| crystal | space group | case | method | result |
|---|---|---|---|---|
| AsP$_3$ | R3m, no. 160 | ε$_{biax}$ = -2.25% in the (0001) plane, all other strains zero | rev-vdW-DF2 | average DOS within approximately ±0.2 eV of the Fermi level 0.225 states/eV per atom; mean magnitude of the group velocity on the Fermi surface 6.211 10⁵ m/s; half-trace of the in-plane stress tensor (compression negative) -4.015 GPa |
| In$_3$Al$_4$As$_4$Bi$_3$ | R3m, no. 160 | under 2 GPa pressure | PET-OMat-S (machine-learned potential) | volume per atom 29.0 Å^3/atom |